First-principles data

## isolated slab with 8 metal-atom layers built from bulk P42/nmc Hf₀.₅Zr₀.₅O₂ in the (100) orientation, indices for lattice parameters 3.6, 3.6 and 5.2 Å, cation planes alternately Hf and Zr, ε_biaxial = -1.5%, pristine surfaces
PBEsol on r2SCAN+rVV10 geometries results
remark: not checked against measurements
energy of the equally strained crystal that it was cut from relative to the bulk monoclinic (P21/c) phase without strain: 116.8 meV per cation

## isolated slab with 8 metal-atom layers built from bulk P42/nmc HfO₂ in the (112) orientation, orientation referred to a 3.6 Å × 3.6 Å × 5.2 Å cell, in-plane strain ε_xx = ε_yy = -1.5%, uncovered faces
LDA on r2SCAN+rVV10 geometries results
remark: not checked against measurements
energy of the equally strained crystal that it was cut from relative to the bulk monoclinic (P21/c) phase without strain: 114.7 meV per cation

## freestanding ZrO₂ membrane with (011) faces and 8 cation layers, derived from the polar oIII polymorph (Pca2_1), polar axis ∥ c, biaxial strain ε = +1.5%, uncapped, P+ and P− faces as in the as-cut film
HSE06 on r2SCAN+rVV10 geometries results
remark: not checked against measurements
energy of the equally strained crystal that it was cut from relative to the bulk monoclinic (P21/c) phase without strain: 80.8 meV per cation